Calculated properties

At the DFT-HSE06 level, PtGaGe (F-43m) shows a D(E) averaged from about 0.2 eV below to about 0.2 eV above EF of 0.275 states/eV per atom, a Fermi velocity averaged over the Fermi surface of 11.25 10⁵ m/s, an isotropic shear modulus μ (Hill approximation) of 26.69 GPa, a Hill Young's modulus EH of 74.99 GPa, an elastic modulus C11 of 159.0 GPa and an elastic modulus C12 of 117.2 GPa. At the DFT-HSE06 level, GaNi₂Cd (P4/mmm, tetragonal) shows a D(E) averaged from about 0.2 eV below to about 0.2 eV above EF of 0.398 states/eV per atom, a Fermi velocity averaged over the Fermi surface of 6.954 10⁵ m/s, an isotropic shear modulus μ (Hill approximation) of 45.20 GPa, a Hill Young's modulus EH of 122.0 GPa, an elastic modulus C11 of 164.5 GPa and an elastic modulus C12 of 127.1 GPa. At the LDA (VWN) level, φ-AgIn2 (I4/mcm) (-3% biaxial strain in the (001) plane) shows a D(E) averaged from about 0.2 eV below to about 0.2 eV above EF of 0.387 states/eV per atom. According to DFT (LDA), Pd₈Te (I4/mmm, tetragonal) has a D(E) averaged from about 0.2 eV below to about 0.2 eV above EF of 1.071 states/eV per atom. At the MS-PBEl level, NiCoGeSi (Pmn2₁, orthorhombic) (cell parameters taken from IrNiGeSi) (remark: doubtful) shows a D(E) averaged from about 0.2 eV below to about 0.2 eV above EF of 0.273 states/eV per atom. At the DFT (LDA) level, Pd₃Fe₂Mn (P4/mmm, tetragonal) (cell parameters taken from MnFe₂Co₃) shows a D(E) averaged from about 0.2 eV below to about 0.2 eV above EF of 1.554 states/eV per atom, a spin polarization around the Fermi energy of -41.38 % and a maximum atom-resolved spin moment of 3.013 μ_B. According to r2SCAN+rVV10, SnPtRuSc (I4̄m2, tetragonal) has a D(E) averaged from about 0.2 eV below to about 0.2 eV above EF of 0.247 states/eV per atom and a Fermi velocity averaged over the Fermi surface of 7.832 10⁵ m/s. At the DFT-r2SCAN level, Pt₂MoW (P4/mmm, tetragonal) (cell parameters taken from WMoRh₂) shows a D(E) averaged from about 0.2 eV below to about 0.2 eV above EF of 0.889 states/eV per atom, a Fermi velocity averaged over the Fermi surface of 3.863 10⁵ m/s, an isotropically averaged Drude plasma energy of 6.347 eV, an ab-plane unscreened plasma frequency of 6.702 eV, a Drude plasma energy ħω_p along the c axis of 5.570 eV and a directionally averaged resistivity–mean free path product of 7.295 10⁻¹⁶ Ω m².